Simulation summary

Sb1 Se5 W3 (space group Cm, no. 8) / r2SCAN+rVV10 / E_f: -0.38 eV/atom
Al1 Ga2 S2 Se2 (space group R-3m, no. 166) / r2SCAN+rVV10 / E_f: -0.87 eV/atom
NbTeSeI2 (space group P-1) / r2SCAN+rVV10 / E_f: -0.58 eV/atom
potassium vanadium sulfide (KV3S6) (space group P-62m, no. 189) / r2SCAN / E_f: -1.22 eV/atom